DFT results

AuGaLa₄O [Cmcm, no. 63]
functional: DFT-r2SCAN
mean Bader charge (La): 1.35 e
mean Bader charge (Au): -2.06 e
mean Bader charge (Ga): -1.89 e
mean Bader charge (O): -1.45 e

CeNa₂Te₄Th [P2/m, no. 10]
functional: r2SCAN+rVV10
mean Bader charge (Na): 0.85 e
mean Bader charge (Ce): 1.62 e
mean Bader charge (Th): 1.92 e
mean Bader charge (Te): -1.31 e

NiPt(CN)6 [Fm-3m]
functional: DFT-r2SCAN
mean Bader charge (Ni): 1.42 e
mean Bader charge (Pt): 1.08 e
mean Bader charge (C): 0.94 e
mean Bader charge (N): -1.36 e

C₁₀H₁₀N₄ [P-1, no. 2]
functional: r2SCAN+rVV10
mean Bader charge (C): 0.44 e
mean Bader charge (H): 0.07 e
mean Bader charge (N): -1.28 e